Computed values

Formula, Space group, Case, Functional, Remark, Result
rhombohedral As₂Na₄Sr, "R-3m, #166", -, DFT-LDA, -, directionally averaged hole effective mass (harmonic mean) 0.533 mₑ
RhCu, R-3m, -, HSE, -, cell volume per atom 12.9 Å³ per atom
tetragonal AgCuGeTe₄Zn, "I-4, #82", +0.75% isotropic strain within the (001) plane, MACE-MPA-0 (machine-learned potential), -, lowest Γ-point phonon frequency excluding acoustic modes (imaginary reported as negative) 39.37 cm^-1
tetragonal B₂C₂Lu, "I4/mcm, #140", -, r²SCAN, -, crystallographic density Dx 7.541 g/cc; average nearest-neighbour interatomic distance 1.732 Å; length of lattice vector a 5.298 Å; c-axis lattice parameter 6.922 Å; average of the 16 shortest interatomic distances from the Lu site 2.661 Å
Zn2PCl2, C2/m, on the lattice of Hg2PCl2, GGA-PBEsol, without LO-TO splitting, highest optical phonon frequency at Γ 391 cm^-1
Cs2MgI3Cl, Immm, -, HSE, doubtful, directionally averaged hole effective mass (harmonic mean) 4.291 mₑ
triclinic BrCl₅In₂Tl₂, "P1, #1", -, r²SCAN, -, directionally averaged hole effective mass (harmonic mean) 1.041 mₑ; isotropic shear modulus μ (Hill approximation) 3.25 GPa; E_Hill 9.06 GPa; frequency of the highest optical mode at Γ in the computed cell 252.4 cm^-1; Poisson's ratio (Voigt–Reuss–Hill average) 0.395; longitudinal sound speed in the polycrystalline material 2.024 km/s
trigonal CaLi₂P₂Sr, "P-3m1, #164", -, PET-MAD-S 1.6 (machine-learned potential), without LO-TO splitting, highest optical phonon frequency at Γ 436 cm^-1
trigonal Ge₃Pb₈Sn, "P3m1, #156", -, PET-MAD-S 1.6 (machine-learned potential), -, bulk modulus 39 GPa
rhombohedral Al₃As₂B₂P₃, "R3m, #160", +1.5% isotropic strain within the (0001) plane, HSEsol, -, lowest Γ-point phonon frequency excluding acoustic modes (imaginary reported as negative) 69.08 cm^-1
monoclinic AlIn₂O₆Sc, "C2/m, #12", -, HSE06+BSE, -, n at 589 nm including e–h interaction 2.190
CuYSn, P63mc, -, HISS, -, DOS near EF (about ±0.2 eV) 0.100 states/eV per atom
Tl2NaIrF6, Fm-3m, -, HSE, -, theoretical direct band gap 3.600 eV
trigonal CsF₆LiZr, "P312, #149", -, GGA-PBEsol, -, directionally averaged hole effective mass (harmonic mean) 2.456 mₑ; isotropic shear modulus μ (Hill approximation) 10.00 GPa; E_Hill 26.25 GPa; elastic tensor component C11 41.24 GPa; elastic tensor component C12 18.71 GPa
RhCoP, F-43m, -, HSE12s, -, cell volume per atom 12.3 Å³ per atom
SrAs3, C2/m, -, r²SCAN, without LO-TO splitting, highest optical phonon frequency at Γ 250 cm^-1